Simulation summary

formula; space group; functional; computed E_g^KS(rutile phase) − E_g^KS(initial phase) [eV]; volume change on transformation to the rutile structure [%]
fcc yttrium dihydride; -; the relaxation of a second structure type (r2SCAN); 0.00; 14.2
PdAl₂; Fm3̄m; the relaxation of a second structure type (r2SCAN); 0.00; 14.1
calcium hydride (CaH₂); Fm3̄m; the relaxation of a second structure type (r2SCAN); 2.76; 18.1
fluorite-type scandium dihydride; -; the relaxation of a second structure type (r2SCAN); 0.00; 15.7